Simulation summary

Measurements on undoped As2Se3 (P21/c) find a band gap of 2.1 eV (crystalline).
Q: What does rVV10 give for a Ga atom occupying an As lattice site (site 1 of 2) in monoclinic As₂Se₃ (P2₁/c, monoclinic) (1 in 16)?
A: The calculated largest gap near EF is 0.925 eV and the calculated HOMO-LUMO energy gap ΔEHL is 0.925 eV.